Si(100)-(2×1):F with one F on each dimer atom, etch step F(g) → F (on its neighbour Si), with the surface's Si-Si parted (the first reaction of F• near the C-Si back bond of (*Si)CF3; once the site has reacted with 2 F2; C in place of the reacting Si atom), cell area 1.18 nm² by HSE06-D3(BJ)//r2SCAN+rVV10 (remark: not checked against measurements) => energy change from the separated reactants to the product -3.31 eV
bond cleavage in adsorbed SiBrI yielding SiBr* + I* on the Mo/Si termination of tetragonal MoSi2(110) by r2SCAN+rVV10//rev-vdW-DF2 (remark: not checked against measurements) => reaction energy at infinite separation of the adsorbed species -0.17 eV
Ir(CH2CH)(C2H4)* → Ir(CH2CH)* + C2H4* on Ir(100) by r2SCAN+rVV10//rev-vdW-DF2 (remark: this method puts whole depositions too far uphill) => reaction energy at infinite separation of the adsorbed species 0.23 eV
the reaction O2* → 2 O* on Rh(211) precovered with 1.7 hfac per nm², 1.78 nm² cell, hfac: hexafluoroacetylacetonate by r2SCAN+rVV10//rev-vdW-DF2 (remark: not checked against measurements; the layer has a lower arrangement that the search missed; the search may have missed a lower arrangement of the layer; the slab's lower magnetic state isn't used) => reaction energy at infinite separation of the adsorbed species -2.71 eV
the reaction AlH3Cl* → AlH2Cl* + H* on Al/Cu-terminated θ-CuAl2(101) by r2SCAN+rVV10//rev-vdW-DF2 (remark: this method puts whole depositions too far uphill) => reaction energy at infinite separation of the adsorbed species -0.46 eV
bare (10-10)-oriented wurtzite ZnO substrate, reaction InMe2* → InMe* + Me* (further dissociation; following InMe3 → InMe2* + Me*; the grafted In is bonded to two O of the surface), surface supercell of 1.34 nm² by r2SCAN+rVV10 (remark: not checked against measurements) => energy change of the reaction 0.78 eV, ΔE_r to the product at the lowest-energy site found 0.71 eV
hydrogen-free a-SiOC containing 9 at.% carbon (Si42C10O64 cell), reaction Si-C + CH3OH → Si-OCH3 + H-C of one molecule with one Si-C bond, at one 1.94 Å Si–C bond selected for a low transition-state energy, attacked Si coordinated by 3 O and 1 C, leaving C by 4 Si at 106°, 110° and 114° to that bond by rev-vdW-DF2 on r2SCAN+rVV10 geometries (remark: the same calculation in r2SCAN+rVV10 missed its lab check on reaction energies; the glass is a bond-switching model) => ΔE_r with respect to the isolated gas molecule and the empty glass host (exothermic if < 0) -0.94 eV
reaction Mo((CH3)3CN)2(N(CH3)2)2* → Mo((CH3)3CN)(N(CH3)2)2* + (CH3)3CN* on Si-terminated Mo5Si3(110) by rev-vdW-DF2 (remark: this method puts whole depositions too far uphill) => reaction energy at infinite separation of the adsorbed species -1.66 eV
reaction HI* → H* + I* on Ru(0001) precovered with 0.6 cymene per nm², 1.59 nm² cell, cymene: p-cymene by optB88-vdW//rev-vdW-DF2 (remark: not checked against measurements; an adsorbed state may be short-lived) => reaction energy at infinite separation of the adsorbed species -2.15 eV
Re(0001) with 3.8 Cl per nm² on its terrace, etch step *ReCl2 + *Cl → ReCl3(g) (the Re is an adatom, and takes Cl from the terrace), 1.05 nm² cell by rev-vdW-DF2//r2SCAN+rVV10 (remark: not checked against measurements; the open-shell product is less sure) => E_rxn to the isolated products 6.26 eV, energy to desorb the gaseous product 5.49 eV
the reaction Mo((CH3)3CN)2(NH3)* → Mo((CH3)3CNH)((CH3)3CN)(NH2)* on Mo/N-terminated β-Mo2N(001) by RPBE//rev-vdW-DF2 (remark: this method puts whole depositions too far uphill; the program warned about an electronic state) => reaction energy at infinite separation of the adsorbed species -0.18 eV
a-SiOₓ (x = 1.5, Si44O66 model), reaction Si-O + NH3 → Si-NH2 + H-O of one molecule with one Si-O bond, one site chosen for a low TS energy: bond length 1.63 Å, Si under attack bound to 3 O and 1 Si, departing O bound to 2 Si, ∠Si–O–Si = 157° by r2SCAN+rVV10 (remark: this method missed its lab check on reaction energies; the glass is a bond-switching model) => ΔE_r with respect to the isolated gas molecule and the empty glass host (exothermic if < 0) 0.57 eV
the reaction Ni(PF3)2* → Ni(PF3)* + PF3* on Al-terminated Ni2Al3(10-11) by r2SCAN+rVV10//rev-vdW-DF2 (remark: this method puts whole depositions too far uphill; an adsorbate has partly split) => reaction energy at infinite separation of the adsorbed species -0.04 eV
Al(C2H5)3* + CuI* → Al(C2H5)3I* + Cu* over Al/Cu-terminated η2-CuAl(001), axes labelled so that b < c < a by r2SCAN+rVV10//rev-vdW-DF2 (remark: this method puts whole depositions too far uphill) => reaction energy at infinite separation of the adsorbed species 0.90 eV
amorphous Na2Si2O5, reaction Na-O + H2 → Na-H + H-O of one molecule with one Na-O bond, lowest found in a search over such bonds by rev-vdW-DF2 on r2SCAN+rVV10 geometries (remark: the same calculation in r2SCAN+rVV10 missed its lab check on reaction energies; a learned potential made the glass; the search is unsure in glasses with a metal; the attacked bond doesn't fully break) => ΔE_r with respect to the isolated gas molecule and the empty glass host (exothermic if < 0) 0.54 eV
the reaction NH3* → NH2* + H* on Mo(110) precovered with 1.8 CH2CHCHCH2 per nm², 1.12 nm² cell by RPBE//rev-vdW-DF2 (remark: not checked against measurements; the layer has a lower arrangement that the search missed) => reaction energy at infinite separation of the adsorbed species -0.88 eV
loss of one H atom from adsorbed CH3N(CH2)CHCH to the Co/Si-terminated CoSi2(110) surface, leaving CH3N(CH)CHCH* and H* by RPBE//rev-vdW-DF2 (remark: not checked against measurements) => reaction energy at infinite separation of the adsorbed species -0.26 eV
adsorbate-free Cu2O(111), ligand transfer O* + SOCl2 → O-SOCl* + Cl*, which hands Cl to a top Cu atom (originally bonded to 1 O), cell area 1.24 nm² by HSE06-D3(BJ)//r2SCAN+rVV10 (remark: not checked against measurements; includes a rearrangement of the surface) => energy change from the separated reactants to the product -2.74 eV
CH3O* + NH3* -> CH3OH* + NH2* on Hf/N-terminated HfN (100) by rev-vdW-DF2 (remark: not checked against measurements) => reaction energy at infinite separation of the adsorbed species 0.95 eV
diamond(100)(2×1) with each dimer atom capped by one H, etch step (*C)2(*CH)CH + Cl(g) → (*C)2(*CH)C• + HCl(g) (Cl• taking H), cell area 1.01 nm² by HSE06-D3(BJ)//r2SCAN+rVV10 with a ωB97M-V cluster correction (remark: not checked against measurements; without the halogen atom's spin-orbit coupling) => reaction energy at infinite separation of both reactants and products 0.19 eV
CH3C(CH2)(CH3)NH2(a) → CH3C(CH2)2NH2(a) + H(a) on the Pt(111) facet by optB88-vdW//rev-vdW-DF2 (remark: not checked against measurements) => reaction energy at infinite separation of the adsorbed species -0.19 eV
amorphous SiOCN network in which 11% of the atoms are hydrogen (simulation cell Si40O40N18C10H14), reaction Si-O + HBr → Si-Br + H-O of one molecule with one Si-O bond, minimum encountered when sampling such bonds by PBE0-D3(BJ) on r2SCAN+rVV10 geometries (remark: the same calculation in r2SCAN+rVV10 missed its lab check on reaction energies; the glass is a bond-switching model) => ΔE_r with respect to the isolated gas molecule and the empty glass host (exothermic if < 0) -0.59 eV
bare In0.5Ga0.5As(110), etch step (*As)2(*AsBr)GaBr → the surface without it + GaBr(g) (GaBr leaving; once the site has reacted with 1 Br2), 1.46 nm² cell by RPBE//r2SCAN+rVV10 (remark: not checked against measurements; the alloy is an ordered stand-in) => E_rxn to the isolated products 1.62 eV
bare GaN(11-20), reaction Si2H6(g) → SiH3* + SiH3* (dissociative adsorption; SiH3 goes to the N atom and SiH3 to the Ga atom) at two bonded surface atoms (bare Ga and bare N), simulation cell of area 1.14 nm² by RPBE//r2SCAN+rVV10 (remark: not checked against measurements) => relative energy of the product (non-interacting reactants taken as zero) -0.97 eV